Calculated properties

## HfScIr2 (P4_2/mmc), +3.6% [100] uniaxial strain, lateral dimensions fixed
r2SCAN results
strain energy per atom: 13.16 meV per atom
tension-positive uniaxial stress: 7.833 GPa